Task: estimate the OFR2 result for the Au_Pt defect in BaPtCu in #187 (substitution level 1/8).
Answer: density of states within about 0.4 eV of the Fermi level 0.412 states/eV per atom